Simulation summary

bare W(110), surface W atom (bonded to 10 W, and to 2 C of the adsorbate; 0.2 Å above the adsorbate-free surface's top heavy atom; one of 2 alike) beside intact adsorbed MgCp2, coverage 0.88 per nm² by PBEsol ΔSCF on r2SCAN+rVV10 geometries (remark: its lab check passed, but had no case like this; partly dissociated, with a bond stretched by over 18%) → W 4f7/2 BE (vs. E_F, one-point calibration to experiment) 31.32 eV, W 4f7/2 chemical shift referenced to the substrate's own W 4f7/2 line -0.07 eV